DFT results

1. alpha-alumina, complex formed by a substitutional yttrium impurity at the aluminum site and a substitutional fluorine impurity at the oxygen site, charge 0, spin 1/2, about C1 symmetry, nucleus: Y with 6 O at 2.08 to 2.97 Å and 1 F at 2.12 Å, part of the defect and with the most spin: PBEsol on HSE06 geometries (remark: this charge is never the stable one) Voronoi spin population of the atom 0.291 electrons
2. C-type scandium oxide, complex formed by a substitutional fluorine impurity at the oxygen site and a substitutional aluminum impurity at the scandium site, charge -1, on the Sc site with 6 O at 2.12 Å, atom: Sc with 5 O at 2.06 to 2.31 Å and 1 F at 2.19 Å, 2.2 Å from the defect: r²SCAN ground-state partial charge on scandium from Bader analysis 1.68 e, defect-induced change in the Bader charge on scandium -0.39 e